In₄AlP₂Sb₃ (space group C2, No. 5), +5.4% shear, axes [001] and [010] | PBEsol (remark: doubtful: the gap is so narrow that the bands may be inverted) | hole mass (harmonic mean over directions): 0.087 m_e
Fe2Pt3Pd7 (space group C2/m) | r2SCAN | longitudinal speed of sound in a polycrystal: 4.686 km/s | transverse speed of sound in a polycrystal: 2.269 km/s | elastic Debye temperature: 310.3 K